Simulation summary

Task: estimate the r²SCAN result for Cd substituting for Al at the Σ9 (221)[1-10] symmetric tilt grain boundary in fcc Al (1 Cd/(0.48 nm² GB), tension ⊥ GB, T = 0 K, fixed lateral cell, 80-site bicrystal, min. width 5.6 Å, GB–GB distance 14 Å, ε vs. clean bicrystal length, tension > 0).
Answer: normal stress at 18% elongation 9.0 GPa, normal stress at 19.5% elongation 9.5 GPa and normal stress at 20.25% elongation 9.7 GPa

Q: What does RPBE give for fcc Cu Σ5(310)[001] STGB (Si on a host site at the boundary) (1 Si/(0.20 nm² GB), tension ⊥ GB, T = 0 K, fixed lateral cell, 40-site bicrystal, min. width 3.6 Å, GB–GB distance 12 Å, ε vs. clean bicrystal length, tension > 0) (remark: not fully relaxed)?
A: The normal stress at 13.5% elongation is 8.1 GPa and the normal stress at 15% elongation is 8.7 GPa.